Task: estimate the HSE06 + SOC result for the Al0.75Ga0.25As0.25Sb0.75/GaSb interface (substrate: GaSb(001)).
Answer: electron barrier from the first layer into the second layer -0.319 eV, hole barrier from the first layer into the second layer -0.405 eV, calculated bandgap of the first layer 1.31 eV and calculated bandgap of the second layer 0.589 eV

Q: What does r2SCAN+rVV10 give for a face-centered cubic Pd(110)/rhombohedral InGaZnO4(11-20) stack (remark: this method failed a lab check: work of separation)?
A: The work of separation is 1.87 J/m².